Calculated properties

1. ordered In0.5Al0.5O (R-3m), neutral native oxygen interstitial, simulation box of 28 atoms: r2SCAN meta-GGA greatest distance moved by any host atom 0.279 Å
2. YSc2S3 (P-3m1), neutral hydrogen interstitial, simulation box of 24 atoms: r2SCAN meta-GGA greatest distance moved by any host atom 0.227 Å
3. CaY2Cu (P4/mmm), neutral native yttrium interstitial, simulation box of 32 atoms: r2SCAN meta-GGA greatest distance moved by any host atom 2.555 Å
4. HfNi2Si3 (C2/m), neutral carbon interstitial, simulation box of 48 atoms: r2SCAN meta-GGA greatest distance moved by any host atom 0.205 Å
5. In4Ga3PAs6 (P1), neutral native arsenic interstitial, simulation box of 28 atoms: r2SCAN meta-GGA greatest distance moved by any host atom 1.144 Å
6. La4GeP2Se (P2/m), neutral La interstitial, 32-atom cell: r2SCAN meta-GGA greatest distance moved by any host atom 0.374 Å
7. CsZnInCl6 (P312), neutral fluorine interstitial, simulation box of 27 atoms: GGA-PBEsol greatest distance moved by any host atom 4.067 Å
8. Ta2O5 (Cmmm), neutral K interstitial, 28-atom cell: r2SCAN meta-GGA greatest distance moved by any host atom 0.057 Å
9. AuCu6Sn5 (P-6m2), neutral Sn interstitial, 36-atom cell: r2SCAN meta-GGA greatest distance moved by any host atom 2.513 Å
10. Sn2Se3 (Cc), neutral hydrogen interstitial, simulation box of 30 atoms: r2SCAN meta-GGA greatest distance moved by any host atom 1.542 Å
11. Fe9Co2Pt (P4/mmm), neutral iron vacancy defect (next to 4 Co and 10 Fe), simulation box of 24 atoms: r2SCAN meta-GGA greatest distance moved by any host atom 0.098 Å
12. r-BN (R3m), neutral He interstitial, 50-atom cell: r²SCAN+rVV10 greatest distance moved by any host atom 0.295 Å
13. AA-stacked graphite (C), neutral hydrogen interstitial, simulation box of 72 atoms: r²SCAN+rVV10 greatest distance moved by any host atom 0.120 Å
14. SnGe7Se7Te (Pm), neutral Cu interstitial, 32-atom cell: rVV10 greatest distance moved by any host atom 0.648 Å
15. Zr4CoAg (P4/mmm), neutral Co interstitial, 24-atom cell: r2SCAN meta-GGA greatest distance moved by any host atom 0.541 Å
16. La2Pd4BiSb3 (P-4m2), neutral native antimony interstitial, simulation box of 30 atoms: r2SCAN meta-GGA greatest distance moved by any host atom 1.308 Å